formula & system & method & remark & result \\
\hline
low-cristobalite SiO$_{2}$(101) carrying 4.9 single (Q³) SiOH groups per 100 Å² & reaction O-H* + BMe3 → O-BMe2* + CH4 (first ligand exchange), A$_{cell}$ = 1.63 nm² & transition-state theory on HSE06-D3(BJ)//r²SCAN+rVV10 & r2SCAN+rVV10 missed its lab check on barriers & base-10 logarithm of the forward reaction rate constant (s⁻¹) from the adsorbed complex at 300 °C 3.5; base-10 logarithm of the forward reaction rate constant (s⁻¹) from the adsorbed complex at 400 °C 4.7 \\
hydroxylated bixbyite In2O3(111), with 3.4 bridging OH per nm² & reaction OH* + MeSO3H → O3SMe* + H2O (surface group's replacement), 1.78 nm² cell & transition-state theory on r²SCAN+rVV10 & not checked against measurements; a barrierless path may exist; a higher saddle may lie on the way; a lower path may exist; the product isn't quite the equation's; the products lie above the transition state; the saddle covers only a later part of the step & base-10 logarithm of the rate constant (s⁻¹) at 100 °C, with the start of the path as the reference state 11.3; base-10 logarithm of the rate constant (s⁻¹) at 200 °C, with the start of the path as the reference state 11.6; base-10 logarithm of the rate constant (s⁻¹) at 300 °C, with the start of the path as the reference state 11.9; base-10 logarithm of the rate constant (s⁻¹) at 400 °C, with the start of the path as the reference state 12.0 \\
Si(100)-(2×1), with one H on each dimer atom & reaction Si-H* + Si2H6 → Si-SiH3* + SiH4 (ligand exchange on a hydrogen-ended surface), 1.18 nm² cell & transition-state theory on HSE06-D3(BJ)//r²SCAN+rVV10 with a CCSD(T) cluster correction & not checked against measurements & base-10 logarithm of the forward reaction rate constant (s⁻¹) from the adsorbed complex at 300 °C -10.2; base-10 logarithm of the forward reaction rate constant (s⁻¹) from the adsorbed complex at 400 °C -6.8 \\
GaP(110) clean surface & reaction Zn (adatom) + Ga (top layer) → Zn (top layer) + Ga (adatom) (an adatom's exchange into the top layer), in-plane supercell area 1.25 nm² & transition-state theory on ωB97M-V//r²SCAN+rVV10 & not checked against measurements & decadic logarithm of the kinetic constant for passing over the barrier, k in s⁻¹, at 400 °C 2.9; decadic logarithm of the kinetic constant for passing over the barrier, k in s⁻¹, at 550 °C 4.7; decadic logarithm of the kinetic constant for passing over the barrier, k in s⁻¹, at 700 °C 6.0 \\